Computed values

- LiAg$_2$ in P2/m: LDA minimum interatomic distance 2.643 Å
- TiSnS$_4$ in P2/m, point defect Ga$_{\mathrm{Sn}}$, substituted fraction x = 1/4: PBE near-Fermi-level density of states (DOS, window half-width ≈ 0.4 eV) 0.239 states/eV per atom
- ordered Mg$_{0.8}$Zn$_{0.2}$O in Immm, (010) surface plane, film thickness 8.4 Å: SevenNet-0 (machine-learned potential) specific surface energy 0.8 J/m²
- β-tin Si in I41/amd, (110) surface, 16.9 Å film: PBEsol near-Fermi-level density of states (DOS, window half-width ≈ 0.2 eV) 0.437 states/eV per atom
- ordered BaSi$_{1.25}$Ge$_{0.75}$ in C2: PET-OMat-S (machine-learned potential) E$_{form}$ -0.4 eV atom⁻¹
- rock-salt tin selenide in Fm$\bar{3}$m, point defect Sn$_{\mathrm{i}}$[0], in the selenium-rich limit, using a cell of 32 atoms: RPBE E$_{form}$ 2.8 eV
- AlSnN$_2$Br, (100) film, film thickness ~7 Å, plane indexed on the ordered lattice: PBEsol cell parameter a 3.696 Å, lattice constant b 11.34 Å, ⟨d$_{NN}$⟩ 2.001 Å, out-of-plane distance between the outermost atoms 6.342 Å
- Pt3Se2S4, sheet: revPBE E$_{vac}$ − E$_{CBM}$ 4.2 eV